Formula & System & Method & Remark & Result \\
\hline
amorphous oxide with a metal composition of In:Ga:Zn = 4:1:1 & O atom (of a hydroxyl; neighbours In at 2.10 Å (which has 5 O), In at 2.13 Å (5 O); H at 1.014 Å; 1.01 Å from the defect) at interstitial H (charge -1; as a hydroxyl; nearest metals In at 2.4 Å, In at 2.4 Å, In at 2.5 Å, In at 2.9 Å and Ga at 3.0 Å) & HSE06 on r²SCAN geometries & such values missed their lab check; a learned potential made the glass; metals trap two of the electrons, and in HSE06 such forms are almost never as stable as charge +1; includes a lasting rearrangement of the glass; the sign means little, as η is near 1 & ¹⁷O NMR quadrupolar coupling parameter C_Q 4.11 MHz; asymmetry parameter η of the electric field gradient tensor 0.69 \\
amorphous InGaZnO4 of low density (4.75 g/cm³) & O atom (bonded to 2 Ga and 1 Zn; 3.34 Å from the defect) at interstitial H (charge -1; as H on metal; nearest metals Zn at 1.6 Å, Zn at 1.7 Å, Ga at 3.7 Å, In at 3.8 Å and Zn at 3.9 Å) & HSE06 on r²SCAN geometries & such values missed their lab check; a learned potential made the glass; usually not the lowest form at this charge; includes a lasting rearrangement of the glass & ¹⁷O NMR quadrupolar coupling parameter C_Q 5.48 MHz \\